Computed values

r2SCAN+D3(BJ) predicts that Ca2AsPS6 (space group R3, No. 146) has a wavenumber of the lowest-lying optical phonon at the Brillouin zone centre (negative if imaginary) of 40.39 cm^-1.
r2SCAN predicts that Na2LaO6I (space group R-3) has a calculated band gap of 3.44 eV.
PBEsol gives SrAg2GaS4 (space group I-42m) a formation enthalpy of -0.83 eV atom⁻¹.
PBEsol gives intermetallic LaGa6Al (space group P4/mmm, No. 123) an electron-phonon resistivity at 300 K of 20.0 μΩ-cm.
r2SCAN gives Ba4Sb3AsO14 (space group C2/m, No. 12) a density of 6.375 g/cm^3, an average nearest-neighbor distance of 2.049 Å, a length of lattice vector a of 13.05 Å, a unit cell dimension b of 7.627 Å, a c-axis length of 7.895 Å and a β (conventional cell) of 126.4 degrees.
PBEsol predicts that the tantalum molybdenum carbide TaMoC2 (space group P-6, No. 174) (using the TaNbC2 cell parameters) has a phonon-limited basal-plane resistivity at 300 K of 89.20 μΩ-cm, a ρph(300 K) along c of 84.63 μΩ-cm, a λe-ph of 0.849 and an electron mean free path (EMFP) at 300 K of 2.424 nm.
PBEsol gives the rubidium copper iodide Rb3CuI2 (space group Immm, No. 71) a V/N of 46.6 Å^3/atom.
HSE06 predicts that the barium nickel arsenide BaNi2As2 (space group I4/mmm, No. 139) (using the BaRu2As2 cell parameters) has a density of electronic states g(E) within roughly 0.2 eV on either side of the Fermi level of 0.565 states/eV per atom.
HISS predicts that Mg2PbSiAs4 (space group I-4, No. 82) has a calculated band gap of 1.58 eV.
HSE06 predicts that the lithium iron fluoride LiFeF6 (space group R-3, No. 148) has a wavenumber of the lowest-lying optical phonon at the Brillouin zone centre (negative if imaginary) of 72.71 cm^-1.
PBEsol predicts that chalcopyrite AuInS2 has a wavenumber of the lowest-lying optical phonon at the Brillouin zone centre (negative if imaginary) of -26.92 cm^-1.
MACE-MPA-0+D3(BJ) (machine-learned potential) gives TiSn2S5Se (space group P3m1, No. 156) a wavenumber of the lowest-lying optical phonon at the Brillouin zone centre (negative if imaginary) of 24.08 cm^-1.
r2SCAN predicts that TiVCSi (space group Pmm2, No. 25) has a density of electronic states g(E) within roughly 0.2 eV on either side of the Fermi level of 0.594 states/eV per atom.
LDA gives HfPt2Se3Te3 (space group P3m1) a density of electronic states g(E) within roughly 0.2 eV on either side of the Fermi level of 0.280 states/eV per atom.
PET-MAD-S 1.6 (machine-learned potential) predicts that intermetallic Mo2Al3 (space group P4/m, No. 83) has a Hill shear modulus of 87.68 GPa, a Hill Young's modulus EH of 221.6 GPa, a C11 of 248.1 GPa, a C12 of 92.37 GPa, a C13 of 125.5 GPa and a C33 of 223.7 GPa.
r2SCAN predicts that the calcium lead fluoride CaPbF6 (space group R-3, No. 148) (remark: doubtful) has a directionally averaged hole effective mass (harmonic mean) of 3.630 m_0.